{"compound": "gas-phase dissociative electron attachment e⁻ + AlMe(SH) → Al(SH)⁻ + CH3", "method": "r2SCAN-D4//ωB97X-D3(BJ)", "remark": "not checked against measurements", "thermochemical threshold energy at 0 K [eV]": 1.34}
{"compound": "diamond cubic Si", "space_group": "Fd-3m", "system": "interstitial Cr, charge +1, 5 unpaired electrons, no free-carrier scattering, 1e20 defects/cm³", "method": "HSE06 (partly with r2SCAN force constants) + T-matrix and Boltzmann transport", "remark": "the same calculation in r2SCAN missed its lab check on dopants that give free carriers; leaves out scattering by the defect's spin or reorientation", "reduction of the lattice thermal conductivity at 300 K [%]": 47, "added thermal resistivity at 300 K [m K/kW]": 5.2}
{"compound": "β-Si3N4(0001) slab terminated by 6.0 NH2 and 6.0 NH per square nanometer of surface", "system": "Si atom (in Cl5Si2; bonded to 2 Cl and Si, and to N of the surface) of the adsorbed product of the step N-H* + Si2Cl6 → N-Si(SiCl3)Cl2* + HCl (SiCl3 = trichlorosilyl), adsorbate coverage of 0.67 per nm²", "method": "r2SCAN on r2SCAN+rVV10 geometries", "remark": "the product may have lower forms", "Bader charge of Si (ground state) [e]": 2.41, "Bader charge of Si (with the core hole, counting its charge) [e]": 1.58, "adsorbate's gain of Bader electrons with the core hole (which overstates the charge transfer)": 0.37}
{"compound": "Ta in place of one Nb atom 4.1 Å below the Si-terminated NbSi2(10-12) surface", "method": "rev-vdW-DF2", "height of Ta above the clean surface's top atoms [Å]": -4.14, "displacement of Ta from the lattice site [Å]": 0.00, "distance from Ta to the nearest Si [Å]": 2.62, "distance from Ta to the nearest Nb [Å]": 3.19, "Bader charge of Ta [e]": 0.82, "largest displacement of a host atom [Å]": 0.01}
{"compound": "formation of the Ge(NH2)3⁺/H⁻ ion pair in electron collisions with free GeH(NH2)3 molecules", "method": "ωB97M-V//ωB97X-D3(BJ)", "remark": "not checked against measurements", "thermochemical threshold energy at 0 K [eV]": 8.68}
{"compound": "polar orthorhombic (Pca21) ZrO2 with Sc on 6.25% of the cation sites and compensating vacancies on 1.56% of the O sites", "system": "(111) film at +2% biaxial strain, one quasi-random Zr30Sc2O63 cell", "method": "GGA-PBEsol", "remark": "not checked against measurements", "calculated band gap (counting any defect levels) [eV]": 3.48}
{"compound": "OH-covered Cu2O(100) (5.6 bridging OH per nm²), a model for native Cu oxide", "system": "reaction O-H* + RuO4 → O-RuO3(OH)*, 1.43 nm² supercell, gas pressure 10 Pa", "method": "transition-state theory on optB88-vdW//r2SCAN+rVV10", "remark": "r2SCAN+rVV10 missed its lab check on sticking probabilities; a lower path may exist; a structure isn't fully relaxed; an electron probably moves on adsorption; its electronic state is in doubt; the path was followed in a higher electronic state", "Arrhenius activation energy of the reaction from the adsorbed state (250 °C) [eV]": 0.91, "log10 of the rate constant of the reaction from the adsorbed state in s⁻¹ (250 °C)": 3.7, "log10 of the forward rate per site in s⁻¹, ignoring the reverse reaction (250 °C)": 3.6}
{"compound": "the aqueous cleavage of the Si-O bond of Si(OSiH3)2(OCH3)-OSiH3 (a cluster model of SiO2) by HF", "system": "3 further explicit waters, etchant at 1 mol/L, associative path", "method": "PBE0-D3(BJ)/SMD//B3LYP-D4", "remark": "this method missed its lab check; in ωB97M-V/SMD it lies below a neighboring minimum, so is no barrier from that side", "Gibbs energy of the second transition state relative to the separated reactants (H transfer, 25 °C) [kJ/mol]": 49.5, "Gibbs energy of the third transition state relative to the separated reactants (Si-O breaks, 25 °C) [kJ/mol]": 52.3}